Calculated properties

| Crystal | Space group | Case | Method | Remark | Result |
|---|---|---|---|---|---|
| a-InGaZnO (In:Ga:Zn = 1:3:6) | - | Zn atom (bonded to 4 O; 3.39 Å from the defect) at an O vacancy with one H 2.9 Å away (charge -1; as H on metal; the missing O was bonded to 1 Ga and 3 Zn; the metals nearest to the vacant site are Zn at 1.7 Å, Ga at 1.7 Å, Zn at 1.7 Å, Zn at 2.6 Å and Zn at 2.9 Å) | HSE06 on r2SCAN geometries | such values missed their lab check; a learned potential made the glass; metals trap two of the electrons, and in HSE06 such forms are almost never as stable as charge +1 | quadrupole coupling C_Q of ⁶⁷Zn 16.3 MHz |
| gaseous VCl3(SMe) | - | name: trichloro(methanethiolato)vanadium | binary-encounter-Bethe (BEB) theory on G0W0 levels//ωB97X-D3(BJ) | not checked against measurements | electron-impact ionization rate coefficient (Maxwellian electrons, kT = 2 eV) 4.4e-16 m³/s; electron-impact ionization rate coefficient (Maxwellian electrons, kT = 3 eV) 4e-15 m³/s; electron-impact ionization rate coefficient (Maxwellian electrons, kT = 5 eV) 2.8e-14 m³/s; electron-impact ionization rate coefficient (Maxwellian electrons, kT = 10 eV) 1.5e-13 m³/s |
| Rh(acac)(CO)<sub>2</sub>* → Rh(CH<sub>3</sub>C(O)CHC(CH<sub>2</sub>)O)(CO)<sub>2</sub>* + H* on Rh(211) with 5.6 preadsorbed Al atoms per nm² | - | 1.78 nm² cell, acac: acetylacetonate | r2SCAN+rVV10//rev-vdW-DF2 | the same calculation in rev-vdW-DF2 missed its lab check on clean surfaces' barriers; the slab's lower magnetic state isn't used; the clean surface's value is doubtful; it binds differently on the clean surface | energy of the transition state less that on the clean surface, both relative to the gas -0.59 eV |
| trigonal Te | P3<sub>1</sub>21 | Ag<sub>i</sub> center, atoms exchanged with reservoirs of the pure elements | rev-vdW-DF2 with HSE06 band edges | an unsure finite-size correction; a lower state may be missing; not checked against measurements | formation energy with Fermi level in mid gap 0.74 eV; most stable charge with Fermi level in mid gap 1 e |